[r²SCAN] Bi impurity at the bcc-Mo Σ11(332)[1-10] STGB, one solute atom per 0.93 nm² (remark: not checked against measurements): free-surface segregation energy from a substitutional site in bulk Mo (negative if bound) (solute at its most stable site on either fracture surface) = -4.67 eV